formula & symmetry & case & method & remark & result \\
\hline
CdScSe2 & R-3m & - & r²SCAN & - & E_f -1.23 eV atom⁻¹ \\
orthorhombic zirconium molybdenum ruthenium silicide Zr3MoRu2Si3 & #38 & - & PBEsol & - & frequency of the lowest Γ-point optical mode (negative values denote imaginary frequencies) 124.3 cm^-1 \\
tetragonal intermetallic Sc2ZrZn & #99 & - & r²SCAN & - & E_f -0.16 eV atom⁻¹ \\
Ge4S2SeTe & Cm & at 2 GPa & PBEsol & without LO-TO splitting & highest phonon wavenumber at q = 0 (without LO–TO splitting) 260 cm^-1 \\